Calculated properties

| formula | space group | system | method | remark | result |
|---|---|---|---|---|---|
| BaPd2P2 | C2/m | external pressure of 3 GPa | HSE06 | doubtful | density of states within about 0.2 eV of the Fermi level 0.324 states/eV per atom |
| A15 V3Au | Pm-3n | - | OFR2 | - | density of states within about 0.2 eV of the Fermi level 1.701 states/eV per atom |
| Sn2PSe2 | R-3m | -1.6% uniaxial strain along [11-20] | MS0 | - | density of states within about 0.2 eV of the Fermi level 0.222 states/eV per atom |
| AgNi2InSb | P3m1 | - | mBEEF | - | density of states within about 0.2 eV of the Fermi level 0.339 states/eV per atom |
| AlNb4Mo5 | P4/mmm | - | r2SCAN | - | density of states within about 0.2 eV of the Fermi level 0.755 states/eV per atom |
| Nb2TiMo | P4/mmm | +0.5% [001] uniaxial strain | r2SCAN | - | density of states within about 0.2 eV of the Fermi level 1.264 states/eV per atom; mean Fermi velocity 3.993 10⁵ m/s; energy relative to the unstrained cell -0.013 meV/atom; uniaxial stress, positive in tension 0.809 GPa |
| LuNb2Al4 | I4/mmm | +2% (001) biaxial strain | r2SCAN+SOC | - | density of states within about 0.2 eV of the Fermi level 0.480 states/eV per atom; energy relative to the unstrained cell 11.66 meV/atom; mean in-plane stress, positive in tension 4.855 GPa |
| MgLa2 | I4/mmm | external pressure of 3 GPa | r2SCAN | - | density of states within about 0.2 eV of the Fermi level 0.999 states/eV per atom; mean Fermi velocity 3.932 10⁵ m/s |